An O atom (of a hydroxyl; neighbours Ga at 1.98 Å (which has 5 O), In at 2.16 Å (6 O), In at 2.51 Å (7 O); H at 1.002 Å; 1.0 Å from the defect) at interstitial H (charge +1; as a hydroxyl; nearest metals Ga at 2.3 Å, Ga at 2.4 Å, In at 2.5 Å, Ga at 3.0 Å and In at 3.0 Å) in amorphous In-Ga oxide (In:Ga = 1:2) was studied in LAK on r2SCAN geometries (remark: such values missed their lab check; a learned potential made the glass; the sign means little, as η is near 1), where its quadrupole coupling C_Q of ¹⁷O equals -4.32 MHz and its field-gradient asymmetry η equals 0.94.
Vanadium (V, which isn't a vacancy) on Ti's site in anatase TiO2 (space group I41/amd) (net spin 1 μB at charge +2 and 0 μB at charge +1) was studied in DD-r2SCAN (remark: the same atoms are lower as another defect; from an extrapolated curve; such barriers missed their lab check, and real ones can be far lower), where its Marcus capture barrier (electron capture at charge +2) equals 0.57 eV.
Within r2SCAN+rVV10, one adsorbed W atom on an Pt(100) substrate (remark: a lower site may have been missed; the adatom is metastable, as it's lower once it enters or rearranges the surface) is found to have an energy change on exchange with a surface atom of -0.921 eV.
Within r2SCAN-D4/SMD//B3LYP-D4, the aqueous cleavage of the B-O bond of B(OH)2-OPO(OH)2 (a cluster model of borophosphosilicate glass) by H3PO4 (microsolvated by 3 extra waters, 1 mol/L etchant, associative route) (remark: this method missed its lab check) is found to have a Gibbs energy of the reactant complex relative to the separated reactants (25 °C) of -13.6 kJ/mol, a Gibbs energy of the first transition state relative to the separated reactants (B-O forms and 2 H transfers, 25 °C) of 5.7 kJ/mol, a Gibbs energy of the first intermediate relative to the separated reactants (adduct, 25 °C) of -21.5 kJ/mol, a Gibbs energy of the second transition state relative to the separated reactants (H transfer, 25 °C) of -26.8 kJ/mol, a Gibbs energy of the second intermediate relative to the separated reactants (adduct, 25 °C) of -21.4 kJ/mol and a Gibbs energy of the third transition state relative to the separated reactants (B-O breaks and H transfer, 25 °C) of -0.2 kJ/mol.
Within r2SCAN+rVV10, the band of the scissor of GeH2 bonded to Ge (mixed with the scissor of GeH2 bonded to two Ge; one mode per cell) at the reacting site after the step Ge2H6(g) → Ge2H5* + H* (at the two atoms of one dimer (bare Si and bare Ge)) on clean Si(001)-2×1 (2.4 nm² cell) (remark: the product may have lower forms) is found to have a harmonic wavenumber of 831 cm-1 and a harmonic wavenumber with D in place of H of 592 cm-1.
one F atom on free-standing graphene with a divacancy (where it lands) was studied in RPBE-D3(0) on r2SCAN+rVV10 geometries (remark: the spin state depends on the k-mesh), where its net spin moment equals 0.00 μB.
Within HSE, the V_O-Be_Ga complex in monoclinic gallium oxide (CN(Ga site) = 6 O at 2.00 Å on average, CN(O site) = 3 Ga at 1.87 Å on average, total moment 1 μ_B in the 0 charge state and 0 μ_B in the -1 charge state, using the metastable structure of the 0 charge state) (remark: one charge is never the lowest (negative U); such barriers missed their lab check, and real ones can be far lower) is found to have a classical capture barrier from the configuration-coordinate curves (electron capture at charge 0) of 0.04 eV and a Marcus capture barrier (electron capture at charge 0) of 0.05 eV.
Within r2SCAN with semicore states, a Ga atom (bonded to 4 O at 1.78 to 1.89 Å) in amorphous In-Ga-Zn oxide (In:Ga:Zn = 2:3:1) (defect-free, quenched sample 5) (remark: such values missed their lab check; a learned potential made the glass) is found to have a quadrupole coupling C_Q of ⁷¹Ga of -21.3 MHz.